At the GGA-PBE level, a neutral Mg vacancy (site 2 of 3) in Mg5S4Te (R-3m) (30-atom cell) shows an electronic density of states near the Fermi level (within about 0.4 eV) of 0.147 states/eV per atom.
At the r²SCAN level, Sn substituting for In in CuPt-ordered InGaSb2 (R3m) (14.3% Sn) shows an electronic density of states near the Fermi level (within about 0.4 eV) of 0.123 states/eV per atom.
According to PBE+D3(BJ), a neutral S vacancy defect (Vac_{S}) (site 4 of 4) in Mo3 Nb1 S8 (P-6m2, #187) (calculated in a cell of 36 atoms) has an electronic density of states near the Fermi level (within about 0.4 eV) of 0.212 states/eV per atom.
According to GGA-PBEsol, Nb3VSe8 (P3m1) has an electronic density of states near the Fermi level (within about 0.4 eV) of 0.643 states/eV per atom, a spin polarization P close to the Fermi level of -7.41 % and a maximum spin magnetic moment on a single atom of 1.089 μ_B.
At the GGA-PBEsol level, Zn at the Au position (Zn_{Au}) (site 2 of 2) in Au3 Cu3 Sn2 (Amm2, #38) (Zn doping level: 16.7%) shows an electronic density of states near the Fermi level (within about 0.4 eV) of 0.288 states/eV per atom.
At the rev-vdW-DF2 level, Ge1 Ni8 Si3 (Pm, #6) shows an electronic density of states near the Fermi level (within about 0.4 eV) of 0.423 states/eV per atom.
According to WC, neutral antisite W on the Mo sublattice (W_{Mo}) (next to 5 Ge and 5 Si) in Ge4 Mo3 Si4 W1 (P4mm, #99) (calculated in a cell of 24 atoms) has an electronic density of states near the Fermi level (within about 0.4 eV) of 0.187 states/eV per atom.
According to r²SCAN, CoPt2Ni (Cmmm) has an electronic density of states near the Fermi level (within about 0.4 eV) of 0.843 states/eV per atom, a spin polarization P close to the Fermi level of -59.52 % and a maximum spin magnetic moment on a single atom of 2.179 μ_B.
According to r²SCAN, Zr at the Ta position (Zr_{Ta}) (3-fold site) in Ta3AlC2 MAX phase (Zr doping level: 5.56%) has an electronic density of states near the Fermi level (within about 0.4 eV) of 0.217 states/eV per atom.
At the GGA-PBEsol level, La at the Y position (La_{Y}) in Br1 Y1 (P-3m1, #164) (La doping level: 12.5%) (remark: doubtful: the cells may differ in a second way, such as a distortion that only some of them made, so their differences needn't come from the stated change) shows an electronic density of states near the Fermi level (within about 0.4 eV) of 0.899 states/eV per atom.
According to r²SCAN, Ba3TaTi2O9 (Cmmm) has an electronic density of states near the Fermi level (within about 0.4 eV) of 0.195 states/eV per atom.
According to GGA-PBE, Bi substituting for Pt in a sheet of PtSe2 (14.3% Bi) (remark: doubtful) has an electronic density of states near the Fermi level (within about 0.4 eV) of 0.146 states/eV per atom.
According to LDA, a neutral Hf vacancy defect (Vac_{Hf}) (site 1 of 3) in C3 Hf3 N1 Ti1 (R3m, #160) (calculated in a cell of 32 atoms) has an electronic density of states near the Fermi level (within about 0.4 eV) of 0.248 states/eV per atom.
At the LDA level, Nb at the Hf position (Nb_{Hf}) in Hf1 Ni2 Sb1 (P6_3/mmc, #194) (Nb doping level: 25%) shows an electronic density of states near the Fermi level (within about 0.4 eV) of 0.545 states/eV per atom.
According to GGA-PBEsol, bcc In has an electronic density of states near the Fermi level (within about 0.4 eV) of 0.455 states/eV per atom.
At the r2SCAN+rVV10 level, Zr at the Ta position (Zr_{Ta}) in Co6 Nb1 Ta1 (Fm-3m, #225) (site fraction 1/4) shows an electronic density of states near the Fermi level (within about 0.4 eV) of 0.871 states/eV per atom.
According to GGA-PBEsol, a neutral Mg vacancy defect (Vac_{Mg}) (site 2 of 7) in Li1 Mg14 Zr1 (Amm2, #38) (calculated in a cell of 32 atoms) has an electronic density of states near the Fermi level (within about 0.4 eV) of 0.497 states/eV per atom.
At the GGA-PBEsol level, As1 Fe1 Na1 (P4/nmm, #129) shows an electronic density of states near the Fermi level (within about 0.4 eV) of 0.580 states/eV per atom.
At the r2SCAN+rVV10 level, Ge1 Pd2 Pt2 Si3 (Pm, #6) shows an electronic density of states near the Fermi level (within about 0.4 eV) of 0.257 states/eV per atom.
At the LDA level, a neutral C interstitial in PtCuAl4 (R-3m) (24-atom cell) shows an electronic density of states near the Fermi level (within about 0.4 eV) of 0.310 states/eV per atom.
At the optB88-vdW level, Nb1 S8 Ta3 (Pmm2, #25) (remark: doubtful) shows an electronic density of states near the Fermi level (within about 0.4 eV) of 0.638 states/eV per atom.
According to GGA-PBE, Zn at the Ru position (Zn_{Ru}) in Al2 Co1 Ru1 (Fm-3m, #225) (site fraction 1/8) has an electronic density of states near the Fermi level (within about 0.4 eV) of 0.396 states/eV per atom.
According to r²SCAN, B at the C position (B_{C}) in C1 Ge1 Sn2 (Pmn2_1, #31) (site fraction 1/8) has an electronic density of states near the Fermi level (within about 0.4 eV) of 0.069 states/eV per atom.
According to GGA-PBE, N5 Ti3 Zr2 (R-3m, #166) has an electronic density of states near the Fermi level (within about 0.4 eV) of 0.382 states/eV per atom.